Calculated properties

Al3 Ru2 (I4/mmm), migration of the B interstitial, B surrounded by 2 Ru and 2 Al at the rate-determining saddle point for three-dimensional diffusion
functional: r²SCAN
lower B vibrational frequency ħω normal to the jump path in a rigid host lattice: 82 meV
higher vibrational energy ħω of B perpendicular to the migration path (host atoms fixed): 112 meV

Al1 N1 Ti2 (P63/mmc), V_N–B complex, B coordinated by 6 Ti
functional: r²SCAN
ħω_min of the three B normal modes (frozen host): 73 meV
energy quantum of the second-highest of the three localised boron vibrations with the host held fixed: 87 meV
ħω_max of the three B modes (fixed host): 87 meV